DFT results

Ni on Te's site in free-standing monolayer 2H-MoTe2 / HSE06 hybrid DFT / charge state with the lowest formation energy at midgap E$_F$ 0.00 e / highest stable charge state 1 e / most negative stable charge state -1 e
complex of N_Se and an adjacent in-plane V_Se in a free-standing 2H-phase WSe$_2$ monolayer / dielectric-dependent range-separated hybrid r2SCAN / charge state with the lowest formation energy at midgap E$_F$ -1 e / highest stable charge state 1 e / most negative stable charge state -1 e
Au adsorbed on free-standing monolayer 1T-HfSe$_2$ / r2SCAN+rVV10 / charge state with the lowest formation energy at midgap E$_F$ 1 e
Pb on S's site in free-standing monolayer 2H-MoS2 / rev-vdW-DF2 / charge state with the lowest formation energy at midgap E$_F$ 0.00 e
Br substituting for S in free-standing monolayer GaS / HSE06 hybrid DFT / charge state with the lowest formation energy at midgap E$_F$ 1 e / highest stable charge state 1 e / most negative stable charge state -1 e
Ru on Pd's site in free-standing monolayer PdSe2 (pentagonal) / HSE06 hybrid DFT / charge state with the lowest formation energy at midgap E$_F$ 0.00 e / highest stable charge state 0.00 e / most negative stable charge state -1 e
H adsorbed on free-standing monolayer 1T-PtSe$_2$ / r2SCAN+rVV10 / charge state with the lowest formation energy at midgap E$_F$ 0.00 e
interstitial Cu inside the layer in free-standing monolayer InSe / rev-vdW-DF2 / charge state with the lowest formation energy at midgap E$_F$ 1 e
W on Si's site in free-standing monolayer WSi2N4 / r2SCAN+rVV10 / charge state with the lowest formation energy at midgap E$_F$ 0.00 e
CH on S's site in free-standing monolayer 1T-HfS2 / HSE06 hybrid DFT / charge state with the lowest formation energy at midgap E$_F$ -1 e / highest stable charge state 1 e / most negative stable charge state -1 e
substitutional CH on the S site in freestanding single-layer 1T-SnS$_2$ / r2SCAN+rVV10 (remark: a further charge may be stable) / charge state with the lowest formation energy at midgap E$_F$ -1 e
Hf substitutional at the Mo site of freestanding single-layer 2H-MoSe$_2$ / dielectric-dependent range-separated hybrid r2SCAN / charge state with the lowest formation energy at midgap E$_F$ -1 e / highest stable charge state 1 e / most negative stable charge state -2 e